Calculations on Pb2Sn2SeS3 (space group Cm) with PBEsol yield an a of 7.184 Å, a unit cell dimension b of 4.153 Å, a length of lattice vector c of 13.77 Å, a theoretical density of 6.788 g/cm3, a nearest-neighbor distance averaged over all atoms of 2.909 Å and an average distance between S and its 6 nearest neighbours of 2.916 Å.

With optB86b-vdW, we obtain for Fe3GaSi2 (space group P6/mmm) an E_f of -0.32 eV per atom.

Calculations on Mg4AgGa5 (space group P4/mmm) with r2SCAN (remark: doubtful) yield a near-Fermi-level density of states (DOS, window half-width ≈ 0.2 eV) of 0.295 states/eV per atom.

Calculations on Na2Cd2PBi (space group Cm) with PBEsol yield a R at 589 nm of 39.12 %, a n at 589 nm of 3.612, an imaginary refractive index (589 nm) of 1.569, a n at 193 nm of 0.705 and an imaginary refractive index (193 nm) of 1.960.